Simulation summary

- RhAsSe (space group Pca21, no. 29): DFT (PBEsol) (remark: doubtful) orientationally averaged effective hole mass (harmonic average) 0.377 mₑ